DFT-r2SCAN gives N on P's site next to interstitial H in zinc-blende InP (space group F-43m) (charge 0, C3v symmetry) a defect bond length d_H-N from a single-k-point calculation in the 64-site supercell of 1.038 angstrom and a total magnetic moment (spin contribution) of 1 μB. DFT-r2SCAN predicts that interstitial hydrogen in zincblende BN (charge state 0, C_3v symmetry) has a defect bond length d_H-N from a single-k-point calculation in the 96-site supercell of 1.053 angstrom, a d(H···N) to the closest acceptor faced by the defect H (96-site supercell, 1 k-point) of 2.062 angstrom and a total magnetic moment (spin contribution) of 1 μB.